{"compound": "intermetallic MnAl3", "space_group": "I4/mmm", "method": "r2SCAN meta-GGA", "largest atomic magnetic moment [μB]": 2.91, "μ0M [T]": 0.00, "Fermi-level spin polarization magnitude [%]": 0.00, "energy gain of the FM state over the most stable alternative spin configuration [meV per magnetic atom]": -41}
{"compound": "RuSi(100)/RuAl2(111) interface", "method": "r2SCAN+rVV10", "interface separation energy [J m-2]": 3.51, "shortest nearest-neighbour distance across the interface [Å]": 2.37, "interfacial dipole [eV]": 0.462}